First-principles data

Q: What does DFT-PBEsol give for V_Ta-mediated Ag_Ta diffusion in theta-TaN (path: the lowest for long-range travel within one plane) (remark: not checked against measurements)?
A: The lowest principal value of the migration dipole tensor, P_saddle − ⟨P_ground⟩ with the ground state averaged over its orientations (positive when it dilates the lattice) is -5.0 eV, the ΔP2 (ΔP1 ≤ ΔP2 ≤ ΔP3), principal values of the saddle-point elastic dipole minus the orientation-averaged ground-state dipole, positive = expansive is -2.5 eV and the largest eigenvalue of ΔPij = Pij(saddle) − ⟨Pij(ground state)⟩ averaged over orientations (positive for lattice expansion) is 10.7 eV.

Q: What does DFT (r2SCAN) give for a (111)-oriented TiSrO3 surface (space group Pm-3m, cubic) (cubic perovskite structure, 15.8 Å slab, relaxed in the 1×1 cell, a cut that shares one atomic plane's atoms between the two sides, with O outermost on one side and Sr and O on the other, on the side cut with O outermost, for the O atom 1.67 Å below the outermost atom) (remark: in r2SCAN the structure is unstable, or nearly so, even before it's strained; may depend on the slab's thickness)?
A: The out-of-plane displacement Δz from the bulk site (positive outward) is 0.35 Å, the lateral atomic relaxation from the bulk-truncated position is 0.27 Å, the net Bader charge is -1.28 e and the minimum O-Ti distance is 1.867 Å.

Q: What does hybrid DFT (HSE06) give for the vacancy–Hf complex (V_Al–Hf_Al) in wurtzite AlN (space group P6_3mc, hexagonal) (charge -1, spin 1/2, about C1 symmetry, nucleus: Al with 4 N at 1.88 to 1.90 Å, 4.6 Å from the atom with the most spin) (remark: the isotropic part lacks core polarization)?
A: The isotropic ²⁷Al HFCC is 5.46 MHz and the ²⁷Al anisotropic hyperfine constant b (A∥ = a + 2b) is 1.09 MHz.

Task: estimate the DFT (r2SCAN) result for Te on the O site in α-Al2O3 (total magnetic moment 1 μB for q = -1 and 0 μB for q = -2) (remark: one charge is never the lowest (negative U)).
Answer: configuration coordinate displacement ΔQ for the -1/-2 transition 1.77 amu^½ Å and ΔR_max between charge states -1 and -2 0.19 Å

Q: What does PBEsol on r2SCAN+rVV10 geometries give for a shorted capacitor of polar (Pca21) HfO2 (001) between Mo(110) electrodes (8 cation planes thick, bcc Mo strained to fit the film, abrupt single-domain model, polarization counted from cubic fluorite, with 1/2 H added for each outermost cation at its top interface, polarized away from the top interface) (remark: not checked against measurements)?
A: The ΔΦBn (top interface, vs. stoichiometric interface) is -0.11 eV.

Q: What does rev-vdW-DF2//r2SCAN+rVV10 give for the reaction Si* + F* + C2H6(g) → Si(C2H5)* + HF(g) at a top Si atom (originally bonded to 3 N and 1 F) on β-Si3N4(0001) with 6.0 F and 6.0 NH per nm² (1.50 nm² cell) (remark: not checked against measurements)?
A: The energy of reaction for ligand uptake is 1.62 eV.

Q: What does DFT (r2SCAN) give for La on the Al site in Al3Ni2 (space group P-3m1, trigonal) (energetically preferred site among the inequivalent ones)?
A: The partial charge on lanthanum from Bader analysis is 1.05 e, the La site moment, m(La) is 0 μ_B, the relaxation volume is 18.4 Å³, the minimum La-Ni distance is 2.33 Å and the minimum La-Al distance is 2.98 Å.

Task: estimate the LAK on r2SCAN geometries result for an O atom (bonded to 3 Ga; 3.25 Å from the defect) at an O vacancy holding one H (charge -1; as H on metal; the missing O was bonded to 3 Ga; nearest metals Ga at 1.5 Å, Ga at 1.5 Å, Ga at 1.8 Å, Ga at 3.3 Å and Ga at 3.5 Å) in amorphous Ga-Zn mixed oxide with a molar Ga-to-Zn ratio of 5:1 (remark: such values missed their lab check; a learned potential made the glass; metals trap two of the electrons).
Answer: ¹⁷O quadrupolar coupling constant C_Q 6.07 MHz